Calculated properties

ScHfRh₂ (space group #139) | r²SCAN | shear modulus μ: 41 GPa | elastic modulus (E): 114 GPa
alpha-Hf₂O(PO₄)₂ (space group #12) | r²SCAN | shear modulus μ: 55 GPa | elastic modulus (E): 138 GPa